Calculated properties

* NiSi (Pnma), randomly distributed Ti_Ni substitutional defects, Ni-site fraction 24%, overall site fraction 12.0/100, no phonons, direction-averaged: r2SCAN + Kubo-Greenwood on PBEsol geometries (remark: the lattice partly rebuilt itself on relaxing; a cell changed shape, which a film might not allow) residual resistivity 200 μΩ cm, residual resistivity per defect concentration 17 μΩ cm per % of sites
* Al2Cu (I4/mcm), randomly distributed Hf_Al substitutional defects, Al-site fraction 4%, overall site fraction 2.9/100, no phonons, direction-averaged: PBEsol + Kubo-Greenwood (remark: many defects may have changed form on relaxing) residual resistivity 28.2 μΩ cm, residual resistivity per defect concentration 9.9 μΩ cm per % of sites